Compound; Symmetry; System; observed; Functional; Remark; Formation energy from the elements [eV per atom]
Fe1 P1 Ta1; Pnma; -; -; MS1; doubtful: it includes the strain energy of another functional's geometry; -0.7
Hf1 Ni8; I4/mmm; -; -; vdW-DF-C09; doubtful: it includes the strain energy of another functional's geometry; -0.2
La2 Ni1 Y1; P4mm; -; -; r²SCAN; -; -0.1
As1 Cs1 P1 S7 V1; P1; -; -; PET-OMat-S (machine-learned potential); -; -0.5
I2 Pd1 Se1; P-1; -; -; MACE-MPA-0+D3(BJ) (machine-learned potential); -; -0.4
Cd3 Rh1 Y1 Zn1; R3m; -; -; r²SCAN; -; -0.3
Mo1 N3 Zr2; P21/m; -; -; PBEsol; -; -1.4
Ge1 Pt4 Si2 Sn1 Zr4; Pm; -; -; r²SCAN; -; -1.1
Cd3 Se1 Te2; Cc; -; -; MACE-MPA-0+D3(BJ) (machine-learned potential); -; -0.4
C2 Ta1 Zr1; P4/nmm; -; -; r2SCAN+SOC; -; -0.9
NbTe2; P63/mmc; sheet, 1 layer; -; r2SCAN+D3(BJ); -; -0.4
In4 Mn1 Rh5; P4/mmm; -; -; MACE-MPA-0 (machine-learned potential); -; -0.4
Ca2RuSi2; C2/m; -; -; PBEsol; -; -0.6
Cu5 Ni6 W1; Cmmm; -; -; PBEsol; -; 0.0
Ba1 Cd1 Cu4 O6; C2/m; -; -; PBEsol; doubtful: it relaxed to a cell whose proportions differ from the given one's by over 8%; -1.0
ordered Mg0.5Cd0.5Zr3; Cmmm; -; -; WC; doubtful: it includes the strain energy of another functional's geometry; 0.0
Al1 B3 N1 P3; Amm2; -; -; vdW-DF3-opt2; doubtful: it includes the strain energy of another functional's geometry; -0.5
Au2 Ga1 La1 Zn1; I-4m2; -; -; HSE06; doubtful: it includes the strain energy of another functional's geometry; -0.6
YGaSc4Al4N10; C2; -; -; LDA; doubtful: it includes the strain energy of another functional's geometry; -1.9
Ge1 S2 Se2 Sn1; P21/m; -; -; r²SCAN; doubtful: it includes the strain energy of another functional's geometry; -0.3
Al5 As1 N1 P1 Sb2; Cm; -; -; PBEsol; -; -0.3
Al4 S3 Se2 Te1; Cm; -; -; PBEsol; -; -0.8
FeAl3; P42/mnm; -; FeAl3 (C2/m): formation enthalpy = -27 kcal/mol (298 K); PBEsol; -; -0.3
Fe1 Nb2 Pt1 Sn2; I-42d; -; -; r²SCAN; -; -0.4
Br4 Cl2 Te1 Tl2; C2/m; -; -; WC; doubtful: it includes the strain energy of another functional's geometry; -0.7
Ta8CoNi3Al12; R-3m; -; -; MACE-MPA-0 (machine-learned potential); -; -0.4
La3Au2Si4; C2/m; -; -; PBEsol; -; -0.9
Be1 Cd8 S4 Te6 Zn1; Pm; -; -; HSE06; -; -0.6
Sn4PbGe3Se2Te6; Pm; -; -; PBEsol; -; -0.2
As1 Hf4 P2 Sb1; P-6m2; -; -; r²SCAN; -; -1.2
Nb5Ru3; P4/mmm; -; -; MS-B86bl; doubtful: it includes the strain energy of another functional's geometry; -0.2
Co6 Cu3 Ni1 Ru6; Fmm2; -; -; PBEsol; -; 0.2